With PET-OMAD-S (machine-learned potential), we obtain for TiWMo2Se4Te4 (Cm) (remark: doubtful: it includes the strain energy of another functional's geometry) a mixing energy relative to WMoSe$_2$Te$_2$ and TiMoSe$_2$Te$_2$ in the C2/m structure of -0.802 meV atom⁻¹.